First-principles data

| crystal | space group | functional | atomic volume [A^3/atom] |
|---|---|---|---|
| HgMo3Nb3 | P4/nmm | r2SCAN | 17 |